DFT results

Q: What does DFT-r2SCAN give for tetragonal Co$_3$P in P4/nmm (remark: the magnetic order is undecided)?
A: The net moment is 0.5 μB/atom.

Q: What does HSE06 with spin-orbit coupling where it matters, over all directions give for tetragonal Be$_3$SiAs$_2$Se$_2$ in P$\bar{4}$m2?
A: The mean electron mass is 0.44 m_e.

Task: estimate the DFT-r2SCAN result for V3Ru5CuGe in R3m.
Answer: net moment 0.0 μB/atom

Q: What does DFT-r2SCAN give for tetragonal LiSrS in P4/nmm?
A: The volume is 28 Å³/atom.

Q: What does DFT-r2SCAN give for CsCl-type TaMo (wavelength: 633, thickness: 10)?
A: The yellowness b* is 2, the chroma C* is 3, the share of sunlight that a flat surface absorbs is 34 %, the transmittance of daylight through a film 10 nm thick is 27 %, the width of the hyperbolic range of photon energy is 0.00 eV and the contrast of the reflectance between polarisations at 633 nm is 0 points.

Task: estimate the DFT-HSE06 result for monoclinic Be$_2$SnAs$_6$ in C2/m.
Answer: computed band gap 0.5 eV

Task: estimate the r²SCAN+rVV10 result for Rb3As9P2 in Pbcn.
Answer: computed least direct gap 1.67 eV

Task: estimate the DFT-r2SCAN result for orthorhombic ZnGaGeN$_3$ in C222.
Answer: energy of formation -0.4 eV/atom

Task: estimate the DFT-r2SCAN result for the (110) surface of PdSbAs in P213.
Answer: surface energy 0.9 J/m2

Task: estimate the G₀W₀@r²SCAN result for trigonal NaZn$_2$Bi$_2$ in P$\bar{3}$m1.
Answer: lifetime of electrons at 2 eV by G0W0 12.8 fs, inelastic mean free path of electrons at 2 eV by G0W0 7.0 nm, inelastic mean free path of electrons at 5 eV by G0W0 1.8 nm, lifetime of holes at 2 eV by G0W0 2.9 fs and inelastic mean free path of holes at 2 eV by G0W0 1.6 nm

Experimentally, RbBiF4 (Fm-3m) has a density of 6.3 g/cm³.
Q: What does DFT-r2SCAN give for orthorhombic RbBiF$_4$ in Pnma?
A: The density is 6.41 g/cm³, the energy above competing phases is -8 meV/atom and the cohesive energy is 3.87 eV/atom.

Task: estimate the DFT-HSE06 result for monoclinic Sr2ErNbO6 in P21/c (remark: 4f levels left out).
Answer: computed least direct gap 4.95 eV and computed band gap with spin-orbit coupling 4.88 eV